Simulation summary

With rev-vdW-DF2, we obtain for the band of the Zr-Cl stretch of Cl bonded to Zr (one mode per cell) at the reacting site after the step Hf-O-H* + ZrCl4 → Hf-O-ZrCl3* + HCl (earlier: HfCl4 binds at O-H and loses Cl as HCl, then H2O replaces the grafted group's Cl with OH, releasing HCl (three times)) on (101)-oriented alpha-cristobalite SiO2 with 4.9 Q3 Si-OH surface sites per nm² (cell area 1.6 nm²) (remark: such values missed their lab check in r2SCAN+rVV10; the product may have lower forms; less sure, as it couples to atoms that were held) a ν̃_harm of 300 cm⁻¹.